Computed values

With LC-ωPBE-D3(BJ)/SMD//B3LYP-D4, we obtain for the aqueous oxidation of the Ge-H bond of Ge(SiH3)2(OH)-H (a cluster model of SiGe) by H2O2 (3 further explicit waters, etchant at 1 mol/L, multistep oxidation) (remark: this method missed its lab check; ωB97M-V's barriers for Ge and SiGe are far above those from measured etch rates) a Gibbs energy barrier at 25 °C (largest rise from the reactants or any minimum reached first) of 173.7 kJ/mol and a log10 of the Eyring rate per bond in s⁻¹ (25 °C, 1 mol/L of etchant) of -17.6.